Simulation summary

* PtAu3Sn4 in P2/m: LDA volume per atom 21.5 Å3/atom
* ordered Ga0.5Al0.5P in P3m1, #156: LDA volume per atom 20.1 Å3/atom
* Mg6ZnSn in P4/mmm: GGA-PBE volume per atom 21.6 Å3/atom
* Rb2CuSbCl6 in P-3m1, at 1.5 GPa: GGA-PBEsol volume per atom 25.3 Å3/atom